First-principles data

At the DFT-PBEsol level, FePt3 [P4/mmm] (at 3 GPa) shows a calculated band gap of 0.00 eV.
At the vdW-DF-cx level, orthorhombic ordered Hf0.2Zr0.8N [Immm] shows a calculated band gap of 0.00 eV.